First-principles data

compound & symmetry & system & method & remark & surface energy σ [J m⁻²] & experimental value \\
\hline
Co3CuAl4 & P2/m, #10 & (110) face, film thickness 11.5 Å & PBEsol & - & 1.98 & - \\
Sr4Ca3Au2 & C2/m & (010) surface, 4.1 Å film & PBEsol & - & 0.46 & - \\
NiAuSn2 & Pmmn, #59 & (001) face, film thickness 9.0 Å & PBEsol & - & 0.90 & - \\
CeTi2O6 & P-31m & (11-20) surface, 7.6 Å film & MACE-MPA-0 (machine-learned potential) & - & 0.86 & - \\
MnFe2CoNi2 & P4mm & (110) surface, 3.5 Å film & PET-OMat-S (machine-learned potential) & - & 2.32 & - \\
AgAlS2 & Pna21, #33 & (010) face, film thickness 15.7 Å & PET-MAD-S 1.6 (machine-learned potential) & - & 0.51 & - \\
Pb4SnS5 & R-3m, #166 & (11-20) face, film thickness 6.2 Å & r2SCAN & doubtful: it includes the strain energy of another functional's geometry & 0.47 & - \\
Co3Pd2Ni3 & R3m, #160 & (11-20) face, film thickness 5.1 Å & EAM (force field) & - & 1.92 & - \\
ordered LaAs0.5Sb0.5 & P4/mmm, #123 & (110) face, film thickness 15.7 Å & HSE06 & doubtful: it includes the strain energy of another functional's geometry & 0.52 & - \\
TaWSi4 & P4/mmm, #123 & (110) face, film thickness 4.6 Å & PBEsol & - & 2.39 & - \\
CsAuClF2 & C2/m, #12 & (010) face, film thickness 9.8 Å & PET-MAD-S 1.6 (machine-learned potential) & - & 0.17 & - \\
Ba2La4Sb3O2 & I4/mmm, #139 & (101) face, film thickness 4.8 Å & MACE-MPA-0 (machine-learned potential) & - & 0.52 & - \\
BaMgAu2Ga & I-4m2 & (100) surface, 4.4 Å film & r2SCAN+SOC & doubtful: it includes the strain energy of another functional's geometry & 0.78 & - \\
CoCu3Al4 & P4/mmm & (110) surface, 10.3 Å film & r2SCAN & - & 1.34 & - \\
wurtzite CdO & P63mc, #186 & (11-20) face, film thickness 5.4 Å & PBEsol & - & 0.87 & CdO (Fm-3m): mean surface energy = 0.5 J/m² (rough surface enthalpy from heat of dissolution of powder, heat of solution calorimetry) \\
KAu3Sn3 & Pmmn, #59 & (100) face, film thickness 7.0 Å & r2SCAN & - & 0.48 & - \\
Cu3Al & P63/mmc, #194 & (10-10) face, film thickness 8.9 Å & r2SCAN+D3(BJ)-ATM & - & 1.75 & - \\
Ag5Cu4 & P-3m1, #164 & (10-10) face, film thickness 9.6 Å & SevenNet-0 (machine-learned potential) & - & 0.83 & - \\
Cs2RhF4Cl2 & I4/mmm, #139 & (100) face, film thickness 10.4 Å & HSE06 & - & 0.12 & - \\
IrBiP & P21/c, #14 & (001) face, film thickness 11.7 Å & PBEsol & - & 1.24 & - \\
RbNbS3 & Cmc21 & (010) surface, 12.2 Å film & SevenNet-0 (machine-learned potential) & - & 0.08 & - \\
beta-PbO2 & - & (110) face, film thickness 14.1 Å & SevenNet-l3i5 (machine-learned potential) & - & 0.68 & - \\
Zr2N2Se & P63/mmc & (10-11) surface, 9.2 Å film & r2SCAN & - & 1.71 & - \\
FeRhPd & P4/nmm, #129 & (110) face, film thickness 7.6 Å & r2SCAN & doubtful: it includes the strain energy of another functional's geometry & 1.98 & - \\
InTeS2 & R-3m & (11-20) surface, 13.2 Å film & BLYP & doubtful: it includes the strain energy of another functional's geometry & 0.14 & - \\
Rh6Al2B & Fm-3m & (111) surface, 4.5 Å film & r2SCAN+SOC & - & 2.15 & - \\
Ag5In2Sn2 & P-1, #2 & (010) face, film thickness 10.2 Å & r2SCAN & - & 0.57 & - \\
Ag8Sb & I4/mmm, #139 & (100) face, film thickness 13.0 Å & PBEsol & - & 1.08 & - \\
BeCdSSe & P3m1, #156 & (11-20) face, film thickness 17.1 Å & r2SCAN & - & -0.05 & - \\
KMoPO5Cl & P4/nmm, #129 & (100) face, film thickness 6.4 Å & HSE06 & - & 0.17 & - \\
HfMnIrRh & F-43m, #216 & (110) face, film thickness 6.6 Å & MACE-MPA-0 (machine-learned potential) & - & 1.78 & - \\
Li2BaSiTe4 & I-42m & (100) surface, 15.0 Å film & HSE06 & - & 0.28 & - \\